First-principles data

Within r2SCAN+rVV10, P$\bar{4}$3m Cu$_{3}$NbS$_{4}$(100) on top of Pbcn Rh$_{2}$O$_{3}$(100) is found to have a work of separation (WoS) of 1.68 J m⁻², a minimum interfacial distance of 1.93 Å and an interface dipole of 0.177 eV.

Fm$\bar{3}$m ZrO$_{2}$(111) on top of Imma SiB$_{3}$(110) was studied in r2SCAN+rVV10, where its work of separation (WoS) equals 1.99 J m⁻², its minimum interfacial distance equals 1.45 Å and its interface dipole equals -1.27 eV.

P6$_{3}$/mmc Hf(10$\bar{1}$0) on top of Pbcn W$_{2}$C(010) was studied in r2SCAN+rVV10, where its work of separation (WoS) equals 5.63 J m⁻², its minimum interfacial distance equals 2.09 Å and its junction contact potential equals -0.735 eV.

Within r2SCAN+rVV10, R$\bar{3}$ CaSnF$_{6}$(01$\bar{1}$2) on top of Fm$\bar{3}$m CaF$_{2}$(110) is found to have a work of separation (WoS) of 0.659 J m⁻², a minimum interfacial distance of 2.13 Å and an interface dipole of 1.27 eV.

Fd-3m LaRu2(100) on Fm-3m LiCl(100) was studied in r2SCAN+rVV10 (remark: this method failed a lab check: work of separation), where its work of separation (WoS) equals 0.530 J m⁻².

Pm-3m BaZrO3(100) on Fm-3m MgO(100) was studied in r2SCAN+rVV10, where its work of separation (WoS) equals 2.07 J m⁻², its minimum interfacial distance equals 2.18 Å and its interface dipole equals -0.138 eV.

Fm$\bar{3}$m Ir(100) on top of P4$_{2}$/nmc ZrO$_{2}$(001), fit 2 was studied in r2SCAN+rVV10 (remark: this method failed a lab check: work of separation), where its work of separation (WoS) equals 1.85 J m⁻².

F$\bar{4}$3m ZnSe(110) on top of Fm$\bar{3}$m Li$_{2}$S(110), fit 2 was studied in r2SCAN+rVV10, where its work of separation (WoS) equals 0.372 J m⁻², its minimum interfacial distance equals 2.38 Å and its interface dipole equals 0.963 eV.

Within r2SCAN+rVV10, P6$_{3}$mc ZnO(11$\bar{2}$0) on top of I4$_{1}$/amd ScVO$_{4}$(110) is found to have a work of separation (WoS) of 0.850 J m⁻², a minimum interfacial distance of 2.01 Å and an interface dipole of -0.309 eV.

Within r2SCAN+rVV10, I4/mmm In(101) on top of P6$_{3}$/mmc BN(0001) (remark: this method failed a lab check: work of separation) is found to have a work of separation (WoS) of 0.335 J m⁻².

R$\bar{3}$m PdCoO$_{2}$(01$\bar{1}$2) on top of Fm$\bar{3}$m VH$_{2}$(110) was studied in r2SCAN+rVV10, where its work of separation (WoS) equals 2.75 J m⁻², its minimum interfacial distance equals 1.81 Å and its junction contact potential equals 1.32 eV.

Within r2SCAN+rVV10, C2/c Ta2O5(110) on R-3m RbLaO2(0001) is found to have a work of separation (WoS) of 0.364 J m⁻², a minimum interfacial distance of 2.78 Å and an interface dipole of 1.75 eV.